According to r2SCAN molecular dynamics, the recoil ejection of HfF from the surface of rearranged form of amorphous HfO2 with F, then modified (O replaced by 2 F: 1.7 per nm²) (kick along the outward normal to the group HfF as a whole, which has 5 Hf-O and 2 Hf-F bonds to the surface and whose Hf lies 3.35 Å below the highest atom, 1.19 nm² cell at 0 K, one trajectory after a recoil of 18.64 eV, the departing fragment being the kicked atoms with any ligands that hung on them, less any that have broken away) (remark: may be off, as the trajectory didn't conserve energy well; a learned potential made the glass) has an elevation gain of the departing fragment at 13.77 fs of 0.57 angstrom, an elevation gain of the departing fragment at 25.37 fs of 1.02 angstrom, an elevation gain of the departing fragment at 39.99 fs of 1.52 angstrom, an elevation gain of the departing fragment at 57.12 fs of 2.02 angstrom, an elevation gain of the departing fragment at 76.79 fs of 2.56 angstrom and an elevation gain of the departing fragment at 96.63 fs of 3.05 angstrom.
According to r2SCAN molecular dynamics, the recoil ejection of Cu from the surface of initially bare Cu(100), then modified (added Cl: 7.9 per nm²) (kick along the outward normal to the Cu atom, which has 8 Cu-Cu and 2 Cu-Cl bonds to the surface and lies 1.66 Å below the highest atom, 1.01 nm² cell at 0 K, one trajectory after a recoil of 6.237 eV, the departing fragment being the kicked atoms with any ligands that hung on them, less any that have broken away) has an elevation gain of the departing fragment at 107.72 fs of 3.52 angstrom, an elevation gain of the departing fragment at 136.91 fs of 4.06 angstrom, an elevation gain of the departing fragment at 163.32 fs of 4.56 angstrom and an elevation gain of the departing fragment at 189.18 fs of 5.07 angstrom.